crystal, space group, system, method, theoretical electronic band gap [eV], experiment
K2VO3, Cmcm, -, r2SCAN+U+rVV10, 1.96, -
Na2ScInBr6, P-3, -, DFT-HSE06, 3.52, -
NaLi2B2O4F, Amm2, -, DFT-HSE06, 6.84, -
MgZrI4, P3m1, -, DFT-r2SCAN, 1.07, -
Ti6N, P-31c, -, DFT-r2SCAN, 0.00, -
Pd2HgGe, Cmcm, -, DFT-r2SCAN, 0.00, -
RbCaAlF6, F-43m, -, DD-r2SCANH with spin-orbit coupling, 13.57, -
PdSb2, Pnnm, -, DFT-r2SCAN, 0.00, "PdSb2 (Pa-3): band gap 0 eV (a metal, no gap)"
KH2SCl, Pmma, -, r2SCAN+rVV10, 4.84, -
beta-HfMo2O8, C2/c, -, r2SCANh, 4.20, -
MnCr3Te6, R-3, -, DFT-PBE, 0.00, -
YCuTeSe, Pnma, -, DFT-HSE06, 1.64, -
Sr3Lu2O6, R-3c, -, DD-r2SCANH with spin-orbit coupling, 6.26, -
LiCuB2Se4, Pc, -, DFT-HSE06, 3.05, -
MgSiF6, P4_2nm, -, DD-r2SCANH, 14.72, -
Rb3LuCl6, R-3c, -, DFT-PBE, 5.17, -
Cu3PtTe2I3, P-3m1, -, DFT-HSE06, 1.04, -
LiFe5O8, R-3m, -, r2SCAN+U, 1.57, "Li0.5Fe2.5O4 (alloy, spinel): optical gap 2.4 eV (absorption edge, (111) epitaxial film on Al2O3 (0001))"
Au2BrCl, C2/m, -, DFT-HSE06, 2.47, -
Cs2InBSe6, P1, -, r2SCAN+rVV10, 1.97, -
YCo3B, Pm-3m, non-spin-polarized, DFT-r2SCAN, 0.00, -
CaMnBi2, P4/nmm, -, DFT-r2SCAN, 0.00, "band gap 0 eV (a metal, no gap)"
RbBeP, P6_3/mmc, -, r2SCAN+rVV10, 1.06, -
Cs2Pt3Te2O12, C2/m, -, DFT-HSE06, 2.73, -